Calculated properties

compound, observed, method, remark, result
film of MnNi3 on c-BN(001), -, r2SCAN with HSE06 band edges, this method failed its lab check, n-SBH 3.54 eV; p-SBH 2.24 eV
a-Ti0.9B0.1O1.95/4H-SiC heterojunction, -, r2SCAN with hybrid band edges, a learned potential made the glass; this method failed a lab check: barrier for electrons, conduction-edge offset (Ti0.9B0.1O1.95 relative to 4H-SiC) -0.328 eV
interface between Cr(110) and ZnTiO3(10−14), -, r2SCAN+rVV10 with HSE06 band edges, -, n-SBH 0.93 eV
film of FeB4 on 3C-SiC(100), -, r2SCAN with HSE06 band edges, this method failed its lab check, n-SBH 0.76 eV; p-SBH 1.46 eV
Ti3SiC2 on c-BN(001), -, r2SCAN with HSE06 band edges, this method failed its lab check, n-SBH 2.02 eV; p-SBH 3.76 eV
CoSn2 on GaN(10-10), -, r2SCAN with HSE06 band edges, this method failed its lab check, n-SBH 1.13 eV; p-SBH 2.03 eV
"film of HfSi2 on Si(100), with P segregation", -, r2SCAN with HSE06 band edges, this method failed its lab check, n-SBH 0.22 eV; p-SBH 0.90 eV
LaBi(100) [Fm-3m]/ScN(100) [Fm-3m] stack, -, r2SCAN+rVV10 with HSE06 band edges, this method failed a lab check: a barrier's change between two metals on one substrate, n-SBH 0.11 eV; p-SBH 0.82 eV
interface between Ir(001) and CaTiO3(001), -, r2SCAN+rVV10 with HSE06 band edges, -, n-SBH 0.63 eV
P-6m2 MoC(10-10) on Pa-3 RuSe2(100), -, r2SCAN+rVV10 with HSE06 band edges, this method failed a lab check: a barrier's change between two metals on one substrate, n-SBH -0.10 eV; p-SBH 1.33 eV
"film of ZrSi on Si(111), with S segregation", -, r2SCAN with HSE06 band edges, this method failed its lab check, n-SBH 0.40 eV; p-SBH 0.72 eV
YP(100) [Fm-3m]/Ag2ZnSiS4(010) [Pc] stack, -, r2SCAN+rVV10 with HSE06 band edges, this method failed a lab check: a barrier's change between two metals on one substrate, n-SBH 1.40 eV; p-SBH 1.58 eV
film of Mg on Si(110), "Mg on Si: Schottky barrier for electrons = 0.6 eV (300 K, n-type, highest reported value), Schottky barrier for holes = 0.56 eV (single crystal, (111) face, p-type, C-V)", r2SCAN with HSE06 band edges, -, n-SBH 0.48 eV; p-SBH 0.64 eV
LaRh2(110) [Fd-3m]/NaHF2(11-20) [R-3m] stack, -, r2SCAN+rVV10 with HSE06 band edges, this method failed a lab check: a barrier's change between two metals on one substrate, n-SBH 1.57 eV; p-SBH 7.84 eV
interface between RuAl(110) and tetragonal zirconia-structured HfO2(101), -, r2SCAN+rVV10 with HSE06 band edges, -, n-SBH 2.37 eV
"film of NiSi on Si(111), with Pt segregation", -, r2SCAN with HSE06 band edges, this method failed its lab check, n-SBH 0.65 eV; p-SBH 0.47 eV